formula; system; theory; remark; result
V_O carrying 2 extra F atoms near the SiO2/GaN(1-100) heterointerface; 0.7 Å into the amorphous SiO2 from interface 1; HISS; "one site in one model; not checked against measurements"; "passivation energy ΔE_pass w.r.t. molecular F2 at E_F − E_VBM = E_g/2 in GaN (< 0 if exothermic) -8.57 eV; passivation reaction energy (negative if exothermic) from 2 HF, releasing H2 (Fermi level at mid-gap of GaN) -2.49 eV"
SiO2 on a Si(001) substrate (model #2); Si dangling bond (backed by three Si, a centre of the Pb family) with added F near the interface, 1.1 Å into the Si from interface 1; HISS; "one site in one model; the site was built around H, so may be tight; a lower structure may be missing; not checked against measurements"; "ΔE_rxn for passivation (ref. molecular F2, E_F at Si midgap, neg. = exothermic) -4.91 eV; defect passivation energy with HF as the reactant and 1/2 H2 as the byproduct (Fermi energy at the center of the silicon bandgap, negative if exothermic) -1.87 eV"
regular Si-Si bond with added F near the interface of Si4O5N2 on Si(001); 0.1 Å into the amorphous Si4O5N2 from interface 2; HISS; "one site in one model; a lower state of another sort isn't counted; its depth differs with its charge; not checked against measurements"; "ΔE_rxn for passivation (ref. molecular F2, E_F at Si midgap, neg. = exothermic) -3.08 eV; defect passivation energy with HF as the reactant and 1/2 H2 as the byproduct (Fermi energy at the center of the silicon bandgap, negative if exothermic) -0.04 eV"
complex of one oxygen vacancy and 2 fluorine atoms near the a-HfO2/a-Al2O3 interface; 0.1 Å into the amorphous Al2O3 from interface 1; HSE06 hybrid DFT; "one site in one model; the defect moves or rebonds away from this site; a lower structure may be missing; includes a wider rearrangement of the stack; its depth differs with its charge; not checked against measurements"; "passivation reaction energy referenced to F2 molecules, with the Fermi level at mid-gap of amorphous HfO2 (negative = exothermic) -7.22 eV; passivation reaction energy (negative if exothermic) from 2 HF, releasing H2, Fermi level at mid-gap of amorphous HfO2 -1.41 eV"
oxygen-vacancy–fluorine complex near the interface of an amorphous HfO2 film on amorphous SiO2; 2.7 Å into the amorphous HfO2 from interface 1; HSE06 hybrid DFT; "one site in one model; includes a wider rearrangement of the stack; a lower structure may be missing; not checked against measurements"; "passivation reaction energy referenced to F2 molecules, with the Fermi level at mid-gap of amorphous HfO2 (negative = exothermic) -4.51 eV; E_reaction (passivation by HF, −1/2 H2) at E_F = E_midgap of a-HfO2, negative for exothermic -1.60 eV"
regular Si-Si bond with added 2 F near the interface of SiO2 on relaxed Si0.5Ge0.5(001); 0.7 Å into the Si0.5Ge0.5 from interface 2; HSE06 hybrid DFT; "one site in one model; not checked against measurements"; "passivation energy ΔE_pass w.r.t. molecular F2 at E_F − E_VBM = E_g/2 in Si0.5Ge0.5 (< 0 if exothermic) -7.52 eV; passivation reaction energy (negative if exothermic) from 2 HF, releasing H2 (Fermi level at mid-gap of Si0.5Ge0.5) -1.71 eV"
O vacancy with added F near the interface of orthorhombic Hf0.5Zr0.5O2(100) on amorphous SiO2; 1.9 Å into the amorphous SiO2 from interface 1; r2SCAN meta-GGA; "one site in one model; not checked against measurements"; "passivation energy referenced to molecular F2, negative when exothermic, with E_F at mid-gap of orthorhombic Hf0.5Zr0.5O2 -3.75 eV; passivation reaction energy (negative if exothermic) from HF, releasing 1/2 H2 (Fermi level at mid-gap of orthorhombic Hf0.5Zr0.5O2) -0.94 eV"
oxygen-vacancy–fluorine complex near the interface of an amorphous La2O3 film on amorphous HfO2; 0.5 Å into the amorphous HfO2 from interface 1; HISS; "one site in one model; a lower structure may be missing; not checked against measurements"; "passivation reaction energy referenced to F2 molecules, with the Fermi level at mid-gap of amorphous La2O3 (negative = exothermic) -4.95 eV; E_reaction (passivation by HF, −1/2 H2) at E_F = E_midgap of a-La2O3, negative for exothermic -1.91 eV"
C on Si's site with added F near the interface of nitrided SiO2 on the polar faces of 4H-SiC; 0.7 Å into the 4H-SiC from interface 1, the Si face, (0001), of 4H-SiC against nitrided SiO2; HISS; "one site in one model; not checked against measurements"; "reaction energy ΔE for passivation with F2 molecules as the atom reservoir (ΔE < 0 if exothermic, E_F at midgap in 4H-SiC) -4.45 eV; ΔE_pass for HF → 1/2 H2 passivation (exothermic < 0), E_F at midgap of 4H-SiC -1.41 eV"
an O vacancy with added 2 F near the interface of orthorhombic Hf0.5Zr0.5O2(100) on amorphous Al2O3; 0.0 Å into the amorphous Al2O3 from interface 1; HSE06 hybrid DFT; "one site in one model; a lower structure may be missing; not checked against measurements"; "passivation energy referenced to molecular F2, negative when exothermic, with E_F at mid-gap of orthorhombic Hf0.5Zr0.5O2 -6.83 eV; passivation reaction energy (negative if exothermic) from 2 HF, releasing H2 (Fermi level at mid-gap of orthorhombic Hf0.5Zr0.5O2) -1.02 eV"
tungsten on the gallium site with added fluorine near the interface of a-HfO2 on a-InGaZnO4; 6.1 Å into the amorphous InGaZnO4 from interface 1; HISS; "one site in one model; includes a wider rearrangement of the stack; an unsure charge correction; not checked against measurements"; "passivation reaction energy referenced to F2 molecules, with the Fermi level at mid-gap of amorphous InGaZnO4 (negative = exothermic) -1.45 eV; E_reaction (passivation by HF, −1/2 H2) at E_F = E_midgap of a-InGaZnO4, negative for exothermic 1.59 eV"
an S vacancy with added F near the interface of amorphous SiO2 on monolayer MoS2; 1.5 Å into the monolayer MoS2 from interface 1; r2SCAN+rVV10; "one site in one model; not checked against measurements"; "passivation reaction energy (negative if exothermic) exchanging atoms with F2 molecules at a Fermi level at mid-gap of monolayer MoS2 -3.72 eV; passivation reaction energy (negative if exothermic) from HF, releasing 1/2 H2 (Fermi level at mid-gap of monolayer MoS2) -0.91 eV"
O vacancy with extra F near the As-terminated In0.5Ga0.5As(001)/Al2O3 interface; 2.8 Å into the amorphous Al2O3 from interface 1, the upper As-terminated (001) face of In0.5Ga0.5As against Al2O3; HISS; "one site in one model; not checked against measurements"; "passivation energy ΔE_pass w.r.t. molecular F2 at E_F − E_VBM = E_g/2 in In0.5Ga0.5As (< 0 if exothermic) -5.49 eV; passivation energy E_pass (HF in, 1/2 H2 out, negative = exothermic) at midgap Fermi level of In0.5Ga0.5As -2.45 eV"
a Ge dangling bond (backed by three Ge) with added F near the interface of GeO2 on Ge(001); 0.8 Å into the Ge from interface 1; HISS; "one site in one model; the site was built around H, so may be tight; a lower structure may be missing; not checked against measurements"; "ΔE_rxn for passivation (ref. molecular F2, E_F at Ge midgap, neg. = exothermic) -3.63 eV; defect passivation energy with HF as the reactant and 1/2 H2 as the byproduct (Fermi energy at the center of the germanium bandgap, negative if exothermic) -0.59 eV"